Simulation summary

We ran r²SCAN on osmium oxide (Os2O5) (space group No. 15) and found that its formation energy from the elements is -1.1 eV/atom.